DFT results

At the r2SCANh level, CaAl2S4 (space group No. 7) shows a volume per atom of 23.9 A^3/atom. At the r2SCAN meta-GGA level, ZrFe2Cu (space group No. 139) shows a volume per atom of 14.8 A^3/atom.